Calculations on the etch step (*O)3SiF + ClF3(g) → (*O)2SiF2 + *OClF2 (ClF3 breaking the Si-O back bond) on amorphous SiO2 with a surface F coverage of 4.1 nm⁻² (Si site, starting coordination 1 F (1.56 Å) + 3 O (1.61, 1.62, 1.64 Å), rupture of the 1.64 Å bond, lateral cell area 1.45 nm²) with transition-state theory on rev-vdW-DF2//r²SCAN+rVV10 (remark: r2SCAN+rVV10 missed its lab check on barriers; a lower path may exist; one patch of a glass that a learned potential made; one site of one small amorphous model; the surface is metastable, as it has a lower form) yield a log10(r/s⁻¹) for barrier crossing per vacant site from the gas at 1 Torr and 25 °C of -5.0, a log10(r/s⁻¹) for barrier crossing per vacant site from the gas at 1 Torr and 250 °C of -2.7, a log10(r/s⁻¹) for barrier crossing per vacant site from the gas at 1 Torr and 600 °C of -1.2, a common logarithm of the rate coefficient in s⁻¹ for crossing the barrier from the adsorbed state at 25 °C of -0.3, a common logarithm of the rate coefficient in s⁻¹ for crossing the barrier from the adsorbed state at 250 °C of 4.8 and a common logarithm of the rate coefficient in s⁻¹ for crossing the barrier from the adsorbed state at 600 °C of 7.5.